{"formula": "triclinic ordered GeSe0.75S0.25", "sg": "P-1", "case": "Na_{Ge} defect, ordered alloy, 2i site coordinated by 1 S and 2 Se, mean distance 2.53 Å", "xc": "r2SCAN+rVV10", "r_min(Na–S), charge state q = -1 [Å]": 2.80, "Δr(Na) from the lattice site, q = -1 [Å]": 0.34}
{"formula": "hydroxyl-terminated α-Al2O3(0001) at a bridging OH coverage of 15.3 nm⁻²", "case": "Si atom (in a molecule with no bond to the surface; bonded to 2 H and 2 N) of intact adsorbed SiH2(NEt2)2, 0.73 nm⁻² coverage", "xc": "r2SCAN on r2SCAN+rVV10 geometries", "ground-state Bader charge of Si [e]": 2.86, "QTAIM charge of Si in the presence of the core hole, including the hole's charge [e]": 2.44, "Bader electron gain ΔN of the adsorbate in response to core ionization (overestimates the transferred charge)": 0.05}
{"formula": "decomposition SiH3SiH2SiH2* → SiH3SiH2* + SiH2* on MoSi2(110) (tetragonal, Mo/Si-terminated)", "xc": "rev-vdW-DF2", "stretched Si–Si distance of the dissociating bond in the transition state [Å]": 3.39, "magnitude of the imaginary frequency at the transition state in the rigid-slab approximation [cm^-1]": 111, "total net Bader charge of the adsorbed species in the TS geometry [e]": -0.71, "ZPE correction to Ea,fwd [eV]": -0.03}
{"formula": "gas-phase ion-pair formation e⁻ + Se(NMe2)2 → Se(NMe2)⁻ + NMe2⁺ (rearranged) + e⁻", "xc": "CCSD(T)//ωB97X-D3(BJ)", "remark": "not checked against measurements", "reaction threshold energy from thermochemistry at 0 K [eV]": 6.14}
{"formula": "adsorbed SF6 on a bare β-Si3N4 (0001) surface", "case": "molecular adsorbate, areal density 0.67 nm⁻²", "xc": "RPBE-D3//r2SCAN+rVV10", "remark": "not checked against measurements; the surface is metastable, as it has a lower form; at best metastable, as a reacted form is lower in r2SCAN+rVV10", "binding energy to the surface (negative if bound) [eV]": -0.15}
{"formula": "freestanding Hf0.5Zr0.5O2 membrane with (001) faces and 6 cation layers, derived from the monoclinic P21/c polymorph", "case": "2×1 cell with Hf and Zr in alternating planes, unpassivated surfaces, 2 Dy replacing Hf and 1 O vacancy per 53-Å² cell, dopants centrally placed", "xc": "r2SCAN on r2SCAN+rVV10 geometries", "remark": "not checked against measurements", "dopant solution energy per Dy atom, bixbyite Dy2O3 consumed and monoclinic HfO2 released [eV per Dy]": 0.564}
{"formula": "cubic gold dialuminide", "sg": "Fm-3m", "case": "Pt_{Al} defect", "xc": "r²SCAN", "Pt Bader charge [e]": -1.05, "atomic magnetic moment of platinum [μB]": 0, "trace of the relaxation volume tensor [Å³]": 1.0, "d_min(Pt-Au) [Å]": 2.77, "d_min(Pt-Al) [Å]": 2.87}
{"formula": "amorphous phase of HfAl2O5", "case": "reaction Hf-O + H2 → Hf-H + H-O of one molecule with one Hf-O bond, one typical site: 2.11 Å bond, attacked Hf with 7 O neighbors, leaving O with 2 Al and 1 Hf neighbors, angles to the bond 100° and 101°", "xc": "r2SCAN+rVV10", "remark": "barely checked against measurements; a learned potential made the glass; other bonds change too; probably about 0.2 eV too low, to judge by coupled cluster on molecules; the search is unsure in glasses with a metal; the attacked bond doesn't fully break", "ΔE‡ (relative to the separated gas molecule and glass) [eV]": 2.55, "barrier height from the molecule's lowest-energy configuration adjacent to the bond [eV]": 1.64}
{"formula": "monoclinic HfO2(-111) hydroxylated to 2.3 bridged and 2.3 terminal OH groups/nm²", "case": "O atom (in AlClHO; bonded to H and Al, and to Hf of the surface) of the adsorbed product of the step O-AlMeCl* + H2O → O-AlCl(OH)* + CH4 (earlier: AlMe2Cl monomer binds at O-H and loses Me as CH4), 0.76 nm⁻² coverage", "xc": "r2SCAN ΔSCF on r2SCAN+rVV10 geometries", "remark": "not checked against measurements; the product may have lower forms", "O 1s XPS peak shift in binding energy, referenced to O with 2 bonded H neighbours in H2O vapour [eV]": -2.29, "initial-state part of BE(O 1s) − BE(1s of O bonded to 2 H in H2O gas) [eV]": 0.48, "screening term in ΔEB(O 1s) relative to O bound to 2 H in H2O(g) [eV]": -2.77}
{"formula": "reaction Al(CH2CHCH2)(N(CH3)2)* → Al(N(CH3)2)* + CH2CHCH2* on Al-terminated Ni2Al3(10-11)", "xc": "optB88-vdW//rev-vdW-DF2", "remark": "the same calculation in rev-vdW-DF2 missed its lab check; the barrier may be too low, as DFT didn't follow the whole path", "activation energy (Ea) relative to the adsorbed reactant state [eV]": 1.02}
{"formula": "Cs adatom on free-standing O-doped 1H-WS2 monolayer (one upper-face S replaced by O)", "case": "landing site for approach from below", "xc": "r2SCAN+rVV10", "remark": "the spin state depends on the k-mesh", "atomic moment of cesium by Hirshfeld analysis [μB]": 0.00, "total magnetic moment [μB]": 1}
{"formula": "C on Ga's site with added H near the interface of Si3N4 on the polar faces of GaN", "case": "3.7 Å into the GaN from interface 1, the Ga face, (0001), of GaN against Si3N4", "xc": "r²SCAN", "remark": "one site in one model; the passivant doesn't stay bonded at the defect; not checked against measurements", "reaction energy ΔE of passivation by atom exchange with H2 molecules, for a Fermi level in the middle of the GaN band gap (ΔE < 0 if exothermic) [eV]": -1.04}
{"formula": "atomic O on the Pd(111) surface", "case": "the most weakly bound atom of an adsorbed layer of 10.1 O atoms/nm² (6 per cell), with the others left on the surface, most stable site", "xc": "rev-vdW-DF2", "h_O above the clean-surface top atomic plane [Å]": 1.19, "shortest O–Pd distance [Å]": 2.00, "minimum separation between this O and the remaining O adatoms [Å]": 2.76, "net Bader charge of O [e]": -0.59}
{"formula": "gaseous LaCl3(thf)", "case": "name: trichloro(tetrahydrofuran)lanthanum", "xc": "ωB97X-D3(BJ)", "shortest La–Cl bond length (central atom to ligand) [Å]": 2.621, "max. central atom-ligand distance d(La-Cl) [Å]": 2.632, "R_La–O [Å]": 2.457, "smallest Cl–La–Cl bond angle [°]": 117, "maximum bond angle θ(Cl-La-Cl) [°]": 122, "minimum bond angle θ(Cl–La–O) [°]": 88}
{"formula": "cubic boron monoarsenide", "case": "C_{As}-C_{As} complex, charge 0, Cs symmetry, local vibrational mode: the highest of 12 found about its light atoms, mainly a stretch of B-C", "xc": "r²SCAN", "remark": "the structure may be metastable in r2SCAN; a nearby empty level may soften the modes too much; further local modes may be missing", "harmonic frequency [cm^-1]": 948, "vibrational wavenumber in the harmonic approximation using a cell with 64 sites and a single k point [cm^-1]": 924, "harmonic LVM frequency ω of the doubly ¹³C-labeled defect (both ¹²C replaced) [cm^-1]": 928, "harmonic vibrational wavenumber after ¹¹B → ¹⁰B isotope substitution at a site 1.59 Å from the C of the defect [cm^-1]": 968}
{"formula": "aqueous protolytic equilibrium [Y(C5H7O2)(H2O)6]²⁺ ⇄ [Y(C5H7O2)(OH)(H2O)5]⁺ + H⁺", "case": "ligand, in any protonation state: acetylacetonate", "xc": "ωB97M-V/C-PCM//B3LYP-D4 with no outer waters and a literature proton hydration energy", "remark": "the same calculation in ωB97M-V/SMD missed its lab check", "pK_a at 25 °C": 5.9}
{"formula": "w-aluminium nitride", "case": "Sc_{Al}-Ge_{Al} complex, charge 0, spin 1/2, about C1 symmetry, nucleus: Al with 4 N at 1.87 to 1.90 Å, 3.17 Å from the atom with the most spin", "xc": "HSE06", "remark": "this charge is never the stable one; the isotropic part lacks core polarization", "aluminum-27 A-tensor principal value closest to zero [MHz]": 16.2, "intermediate-magnitude principal value of the ²⁷Al hyperfine tensor [MHz]": 16.6, "principal ²⁷Al hyperfine coupling of largest magnitude [MHz]": 20.8}
{"formula": "gaseous Co(CO)2(PMe3)", "case": "name: dicarbonyl(trimethylphosphine)cobalt", "xc": "ωB97M-V//ωB97X-D3(BJ)", "remark": "not checked against measurements", "adiabatic ionisation potential (AIP) [eV]": 5.71}
{"formula": "amorphous oxide of In and Zn in the atomic ratio 5:1", "case": "O atom (bonded to 3 In and 1 Zn; 3.99 Å from the defect) at an O vacancy (charge 0; the missing O was bonded to 3 In; nearest metals In at 1.8 Å, In at 1.9 Å, In at 2.2 Å, Zn at 3.4 Å and Zn at 3.5 Å)", "xc": "HSE06 on r2SCAN geometries", "remark": "such values missed their lab check; a learned potential made the glass; it may ionize in a larger cell; includes a lasting rearrangement of the glass; the sign means little, as η is near 1", "¹⁷O C_Q [MHz]": -2.87}
{"formula": "amorphous SiO2 with 4.1 OH per nm²", "case": "band of the twist of CH2 bonded to C and Si (mixed with the rock of CH3 bonded to C; the higher in wavenumber of 2 such; one mode per cell) at the reacting site after the step O-H* + O-Si(nPr)Cl2* → (O)2Si(nPr)Cl* + HCl (earlier: Si(nPr)Cl3 binds at O-H and loses Cl as HCl), 1.5 nm² cell", "xc": "r2SCAN+rVV10", "remark": "not checked against measurements; one small patch, and a learned potential made the glass; the product may have lower forms", "infrared intensity I⊥ (per cell, field perpendicular to the surface plane) [km/mol]": 0.0}
{"formula": "nitrogen substituting for oxygen in amorphous gallium zinc oxide with Ga:Zn = 1:2", "case": "at an O site with original Ga–O bonds of 1.89 and 1.95 Å and Zn–O bonds of 2.09 and 2.15 Å", "xc": "HSE06 (relaxed in HSE06)", "remark": "a learned potential made the glass; not checked against measurements, and a related check on crystals missed; one site in one model; may include the glass's own relaxation", "defect correlation energy U_eff [eV]": -0.57}
{"formula": "initially unpassivated iridium (100) surface with bromine adsorbed to an areal density of 13.6 atoms/nm²", "case": "surface area of 1.18 nm² per cell", "xc": "r2SCAN+rVV10", "remark": "a rebuilt layer, which a real surface needn't reach", "mean q_Bader(Ir) before modification, lifted surface Ir bonded to 6 added Br atoms [e]": -0.06, "mean net Bader charge after modification, lifted surface Ir atoms bonded to 6 added Br atoms [e]": 0.67}
{"formula": "aqueous-phase attack of H2O on the oxide of SiGe (modeled by the Ge(OH)3-OSiH3 cluster) with rupture of the Ge–O bond", "case": "1 further explicit water, in pure water, an alternative to the lowest path found, associative path", "xc": "ωB97M-V/C-PCM//B3LYP-D4", "remark": "this method missed its lab check", "maximum Gibbs energy rise from the reactants or any minimum to a later transition state at 25 °C [kJ mol⁻¹]": 80.6}
{"formula": "freestanding (110)-oriented tetragonal Hf0.5Zr0.5O2 (P42/nmc) thin film with a thickness of 6 cation layers", "case": "hkl referred to a 3.6×3.6×5.2 Å cell, Hf/Zr alternating planes, each face with 1 × (2 N for 3 O) per 26 Å²", "xc": "HSE06 on r2SCAN+rVV10 geometries", "remark": "not checked against measurements; it may have no barrier to the lower form; only metastable; the k-mesh can miss a band edge", "IE (lower-E_vac face) [eV]": 5.76, "electron affinity (EA) at the higher-vacuum-level face [eV]": 4.14, "χ (surface with lower E_vac) [eV]": 2.40, "calculated band gap Eg (counting any surface states) [eV]": 3.35}
{"formula": "decomposition of chemisorbed or physisorbed SiCl2I to surface-bound SiCl2 and I on Co/Si-terminated CoSi2(110)", "xc": "harmonic transition-state theory on r2SCAN+rVV10//rev-vdW-DF2", "remark": "the same calculation in rev-vdW-DF2 missed its lab check on barriers", "decadic logarithm of the forward rate coefficient in s⁻¹ at 200 °C": 12.9, "decadic logarithm of the forward rate coefficient in s⁻¹ at 300 °C": 12.9, "decadic logarithm of the forward rate coefficient in s⁻¹ at 400 °C": 12.9, "log10 kb (s⁻¹ per site, unit coverages) at 300 °C": 11.2}
{"formula": "zinc-blende gallium monoarsenide", "sg": "F-43m", "case": "W_{i} defect, charge +1, spin 1/2, about C3v symmetry, nucleus: Ga with 4 As at 2.40 to 2.59 Å and 1 W at 2.58 Å, 2.58 Å from the atom with the most spin, mean of 3 alike", "xc": "HSE06", "remark": "the isotropic part lacks core polarization", "smallest-magnitude principal value of the ⁶⁹Ga hyperfine tensor [MHz]": -49.6, "⁶⁹Ga A-tensor eigenvalue of intermediate magnitude [MHz]": -52.3, "⁶⁹Ga principal hyperfine coupling constant (largest in magnitude) [MHz]": -56.4}
{"formula": "bilayer of boron phosphide on WSSe (S-W-Se from the bottom) in AbA Bc stacking", "case": "anion positions in capital letters, lowest plane first, strained to remove the lattice mismatch", "xc": "r2SCAN+rVV10", "remark": "not checked against measurements", "valence-band maximum (VBM) at K vs. vacuum above the slab [eV]": -5.251, "fraction of the VBM state localized on layer 1 from the bottom [%]": 98, "fraction of the VBM state localized on layer 2 from the bottom [%]": 2, "CBM energy at the K point referenced to the top-surface vacuum level [eV]": -4.280, "fraction of the CBM probability density in layer 1 from the bottom [%]": 10, "fraction of the CBM probability density in layer 2 from the bottom [%]": 90}
{"formula": "gaseous CoBr(CO)2", "case": "name: bromodicarbonylcobalt", "xc": "G0W0@ωB97X-D3(BJ)//ωB97X-D3(BJ)", "remark": "not checked against measurements", "ionisation energy of occupied level 19, counted from the highest, degenerate levels grouped [eV]": 36.3}
{"formula": "3C-SiC", "sg": "F-43m", "case": "interstitial Si, net spin 0 μB at charge +4 and 1 μB at charge +3", "xc": "DD-r2SCAN", "remark": "such values missed their lab check", "emission FWHM at 0 K for electron capture in charge state +4 [eV]": 0.27, "emission FWHM at 0 K for hole capture in charge state +3 [eV]": 0.31}
{"formula": "amorphous In-Ga oxide (In:Ga = 3:1)", "case": "Ga atom (bonded to 4 O; 3.00 Å from the defect) at interstitial H (charge +1; as a hydroxyl; nearest metals Ga at 2.5 Å, In at 2.5 Å, Ga at 2.7 Å, In at 2.7 Å and Ga at 3.0 Å)", "xc": "r²SCAN", "remark": "such values missed their lab check; a learned potential made the glass; includes a lasting rearrangement of the glass", "NQCC C_Q for Ga-71 [MHz]": 12.2, "η (EFG)": 0.36}
{"formula": "bare GaN(10-10) surface", "case": "ordered monolayer of the thiol C2H6S (R-SH → RS* + H*, R = ethyl, H* on a surface anion), packing density 3.04 molecules/nm², 1 per supercell", "xc": "BEEF-vdW on rev-vdW-DF2 geometries", "remark": "not checked against measurements", "energy change per molecule on reaction of the gas with the uncoated surface (negative if energy is released) [eV]": -2.57}
{"formula": "c-diindium trioxide", "case": "O_{i}-Ga_{In} complex, charge-state-specific ground-state geometry", "xc": "DD-r2SCAN", "remark": "not checked against measurements", "P_min (q = +2, EF at VBM), lowest principal value of the elastic dipole tensor Pij (P > 0 for expansion) [eV]": 1.8, "median eigenvalue of Pij for q = +2 and EF = Ev (positive = lattice expansion) [eV]": 4.6, "largest eigenvalue of the defect force-dipole tensor at charge +2, with the Fermi level at the valence band edge (positive when the defect expands the lattice) [eV]": 14.3}